When polar orthorhombic (Pca21) HfO2 ((111) film at +3% biaxial strain, single domain, axis 1 the long one and 3 along the polarization as counted from fluorite) is calculated with r2SCAN+rVV10 (remark: not checked against measurements), the second-order elastic constant C11 is 250 GPa, the second-order elastic constant C22 is 382 GPa, the second-order elastic constant C33 is 381 GPa, the second-order elastic constant C23 is 105 GPa, the second-order elastic constant C13 is 53 GPa and the second-order elastic constant C12 is 80 GPa. When the vapor-phase elimination of atomic Br from CuClBr to give CuCl is calculated with ωB97M-V//ωB97X-D3(BJ) (remark: not checked against measurements; the double hybrid and the other functionals disagree), the bond strength (BDE, 0 K) is 1.99 eV. We ran r²SCAN on an In atom (bonded to 5 O; 2.17 Å from the defect) at an O vacancy (charge +2; the missing O was bonded to 2 In and 1 Ga; nearest metals In at 2.2 Å, In at 2.5 Å, Ga at 3.0 Å, Ga at 3.1 Å and In at 3.3 Å) in a-InGaZnO (In:Ga:Zn = 3:1:2) (remark: such values missed their lab check, which had only other elements; a learned potential made the glass; includes a lasting rearrangement of the glass) and found that its QCC C_Q for In-115 is -339 MHz and its EFG asymmetry parameter η is 0.43. When Mo(CO)6 adsorbed on a full inhibitor layer of HCOOH (bound by HCOOH + OH* → CHO2* + H2O; 4.1 per nm²), less one molecule per cell, on amorphous SiO2 with 4.1×10¹⁴ OH/cm² (A = 1.45 nm² per cell) is calculated with transition-state theory on rev-vdW-DF2//r2SCAN+rVV10 (remark: not checked against measurements; one patch of a glass that a learned potential made; the slab has a lower form; with estimated vibrations), the Arrhenius activation energy of molecular desorption at 250 °C is 0.48 eV, the log10 of the first-order rate constant for molecular desorption in s⁻¹ at 150 °C is 10.7, the log10 of the first-order rate constant for molecular desorption in s⁻¹ at 250 °C is 11.8 and the log10 of the first-order rate constant for molecular desorption in s⁻¹ at 350 °C is 12.6. We ran ωB97M-V//ωB97X-D3(BJ) on gaseous InH2Cl (name: chlorodihydridoindium) and found that its Cl 3p AO contribution to the ionized MO (vertical ionization) is 67 %, its H 1s AO contribution to the ionized MO (vertical ionization) is 28 % and its hole-orbital RMS radius (vertical ionisation) is 1.9 angstrom. When a single O2 molecule in an interstitial position in amorphous 1:2 In-Ga oxide (E_F = E_C, O2 gas reference, site bordering a void, molecular O2 with S = 1 for q = 0, O–In bond length 2.61 Å, other O without metal bonds) is calculated with HSE06 (relaxed in HSE06) (remark: a learned potential made the glass; not checked against measurements, and a related check on crystals missed; without dispersion; one site in one model), the formation energy in charge state 0 is 0.98 eV, the formation energy in charge state -1 is 0.19 eV and the formation energy in charge state -2 is -0.43 eV. When a C atom (in C8H13Pt; bonded to 3 C, and to Mo of the surface) of the adsorbed product of the step Pt(MeCp)Me3 → Pt(MeCp)Me2* + Me* on pristine Mo(110) (surface concentration Γ = 0.89 nm⁻²) is calculated with r2SCAN on r2SCAN+rVV10 geometries (remark: the product may have lower forms), the ground-state QTAIM charge of C is -0.20 e, the final-state partial charge on C from Bader analysis, including the charge of the core hole is -1.11 e and the screening electrons gained by the adsorbate with the core hole (Bader count, which overstates charge transfer) is 0.92. When a V_In center in InP (charge -1, spin 1, about C2v symmetry, nucleus: P with 4 In at 2.56 to 2.57 Å, 4.08 Å from the atom with the most spin, mean of 2 alike) is calculated with DD-PBE0 on HSE06 geometries (remark: a lower, rearranged state exists; the ground state is unsure), the net unpaired spin inside the atomic Voronoi polyhedron is 0.043 electrons. When a Ga atom (bonded to 5 O; 3.11 Å from the defect) at interstitial H (charge -1; as H on metal; nearest metals Zn at 1.7 Å, In at 2.0 Å, Ga at 2.4 Å, Zn at 3.0 Å and Ga at 3.1 Å) in non-crystalline InGaZnO4 formed by cooling at 3 kelvin per picosecond is calculated with r²SCAN (remark: not checked against measurements; a learned potential made the glass; usually not the lowest form at this charge; without the cell's charged background, about 0.2 eV higher per unit of positive charge; with the core hole its sign may differ), the initial-state chemical shift of the Ga 1s binding energy from its mean in the defect-free film is -0.17 eV and the initial-state chemical shift of the Ga 1s XPS binding energy from the same atom's defect-free value is -0.15 eV. When a Pca2_1 ZrO2 (111) slab in vacuum (3 cation layers) (after in-plane cell relaxation, using pre-relaxation areas, no surface passivation, c as polar axis, P+ and P− faces as cut) is calculated with r2SCAN+rVV10 (remark: not checked against measurements), the parent bulk phase energy with the monoclinic (P21/c) bulk set to zero is 34.8 meV per cation. We ran r2SCAN+rVV10 on one He atom in a-SiOCN containing 11 at.% H (Si40O40N18C10H14 cell) (guest stationary in the most stable position of one cell, its centre 2.91 Å from the nearest atom of the empty glass, nearest guest–host pair He–H at 2.92 Å) (remark: the glass is a bond-switching model) and found that its Bader topological charge of He is -0.01 e, its largest single-atom displacement of the glass network is 0.01 angstrom and its energy cost of deforming the glass is 0.00 eV. We ran a collision-limit estimate on ωB97M(2)//PBE0-D3(BJ) on the gas-phase reaction Rh(C5Me5)(CO)2 → Rh(CO)2 + C5Me5 (remark: not checked against measurements; far from the other functionals) and found that its upper limit of log10 k∞ (k∞ in s⁻¹) at 200 °C is -23.6, its upper limit of log10 k∞ (k∞ in s⁻¹) at 300 °C is -15.8 and its upper limit of log10 k∞ (k∞ in s⁻¹) at 400 °C is -10.3. We ran transition-state theory on ωB97M-V//PBE0-D3(BJ) on the gas-phase reaction Ta(OtBu)5 + NH3 → Ta(NH2)(OtBu)4 + tBuOH (remark: not checked against measurements; the saddle lies below the separated products; the barrier from the reactants' complex may be much higher) and found that its common logarithm of the pseudo-unimolecular rate constant in s⁻¹ at 200 °C with the co-reactant at 100 Pa is -0.5, its common logarithm of the pseudo-unimolecular rate constant in s⁻¹ at 300 °C with the co-reactant at 100 Pa is -0.1 and its common logarithm of the pseudo-unimolecular rate constant in s⁻¹ at 400 °C with the co-reactant at 100 Pa is 0.2. When the reaction Ni(dmap)2* + O* → Ni(CH3N(CH3)CH2C(CH3)O)(dmap)* + OH* on Ni(111) (dmap: 1-dimethylamino-2-propoxide) is calculated with optB88-vdW//rev-vdW-DF2 (remark: this method puts whole depositions too far uphill), the ΔE_rxn (species adsorbed separately) is 0.09 eV. We ran HSE06 on r2SCAN geometries on an O atom (neighbours Ga at 1.88 Å (which has 4 O), Ga at 2.00 Å (4 O), Ga at 2.01 Å (4 O); 1.76 Å from the defect) at an O vacancy holding one H (charge 0; as H on metal; the missing O was bonded to 3 Ga; nearest metals Ga at 1.7 Å, Ga at 1.9 Å, Ga at 2.2 Å, In at 3.1 Å and Ga at 3.4 Å) in amorphous indium gallium oxide with an atomic In:Ga ratio of 1:5 (remark: a learned potential made the glass; this form is never the stable one in HSE06) and found that its spin-up minus spin-down s-electron count in the atomic PAW sphere is 0.012 electrons and its α minus β p-electron population in the atom's PAW sphere is 0.060 electrons. When dissociative electron attachment to gas-phase PH2 yielding PH⁻ + H is calculated with ωB97M-V//ωB97X-D3(BJ) (remark: not checked against measurements), the thermochemical onset at 0 K is 2.28 eV. When an extra Ba atom in hydrogenated amorphous silicon carbonitride (SiCN:H) with 39% H (charge +2, Fermi level at mid-gap, mean over cells' lowest sites) is calculated with PBEsol on r2SCAN geometries (remark: not checked against measurements; the glass is a bond-switching model; the glass settled further in some cells), the solution energy relative to bulk Ba is -0.30 eV and the solution energy relative to a free Ba atom is -2.42 eV. We ran HSE on interstitial Ru in rutile TiO2 in P42/mnm (remark: a lower state may be missing; a charge may not be stable; this method missed its lab check on levels) and found that its emission linewidth at 300 K for hole capture by the +3 charge state is 0.62 eV. When an In atom (bonded to 5 O; 3.76 Å from the defect) at interstitial H (charge -1; as H on metal; nearest metals In at 1.8 Å, In at 2.1 Å, Zn at 2.5 Å, Ga at 2.5 Å and Zn at 3.2 Å) in a-InGaZnO (In:Ga:Zn = 4:2:3) is calculated with HSE06 on r2SCAN geometries (remark: such values missed their lab check, which had only other elements; a learned potential made the glass; usually not the lowest form at this charge), the QCC C_Q for In-115 is 162 MHz. We ran r2SCAN ΔSCF on r2SCAN+rVV10 geometries on a C atom (in C3H8AlO2; bonded to 3 H and C; one of 2 alike) of the adsorbed product of the step O-AlMe(OiPr)* + H2O → O-Al(OH)(OiPr)* + CH4 (earlier: AlMe2(OiPr) monomer binds at O-H and loses Me as CH4) on hydroxylated α-Al2O3(0001), with 15.3 bridging OH per nm² (coverage 0.73 per nm²) (remark: its lab check passed, but had no case like this; the product may have lower forms) and found that its C 1s BE (vs. E_vac of the adsorbate-free surface, one-point calibration to experiment) is 289.03 eV. We ran transition-state theory on ωB97M-V//r2SCAN+rVV10 on the reaction [C2H5O]* + HfCl4 → Cl* + [C2H5O]HfCl3 at a full inhibitor layer of ethanol (bound by EtOH + OH* → C2H5O* + H2O; 4.7 per nm²) on amorphous Ta2O5 with 4.7×10¹⁴ OH/cm² (1.27 nm² supercell, gas pressure 10 Pa) (remark: not checked against measurements; from a constrained structure, not a true saddle; one patch of a glass that a learned potential made; the products lie above the transition state; the slab has a lower form; the top may be a constrained point on the way into the layer; with estimated vibrations) and found that its Arrhenius activation energy for reaction from the adsorbed state (250 °C) is 0.11 eV, its lg(k/s⁻¹) for the reaction starting from the adsorbed state, 250 °C is 11.0 and its log10 of the fraction of impinging molecules that react at 250 °C is -1.8. We ran r²SCAN on polar orthorhombic (Pca21) Hf0.5Zr0.5O2 with La on 3.12% of the cation sites, Gd on 3.12% of the cation sites and compensating vacancies on 1.56% of the O sites (stress-free, one quasi-random Hf15Zr15LaGdO63 cell, single domain, axis 1 the long one and 3 along the polarization as counted from fluorite) (remark: not checked against measurements) and found that its second-order elastic constant C44 is 86 GPa, its second-order elastic constant C55 is 79 GPa and its second-order elastic constant C66 is 113 GPa. We ran r2SCAN+rVV10 on the reaction Si-C + H2 → Si-H + H-C of one molecule with one Si-C bond in amorphous SiBCN with 8% H (modelled as Si28B24N54C8H10) (at one 1.9 Å bond picked as typical, with the attacked Si bonded to 2 N and 2 C, and the leaving C to 2 B and 2 Si at angles of 95°, 115° and 130° to the bond) (remark: the glass is a bond-switching model; other bonds change too; this glass's gap and easiest reactions may be those of defects) and found that its change in zero-point energy from the isolated gas molecule and empty glass to the transition state is 0.19 eV. When gaseous AlMe2(NHtBu)⁻ (doublet, anion of: (tert-butylamido)dimethylaluminium) is calculated with ωB97X-D3(BJ) (remark: the ion is at best metastable), the ZPE is 5.670 eV.